- AlB2HO5 [P21/c]: r²SCAN formation energy -2.50 eV/atom
- Pt3Se2 [C2/m]: r2SCAN+rVV10 formation energy -0.24 eV/atom
- CoPdGe [Pnma]: r²SCAN formation energy -0.20 eV/atom
- NbPTe3Se [P2]: r2SCAN+rVV10 formation energy -0.38 eV/atom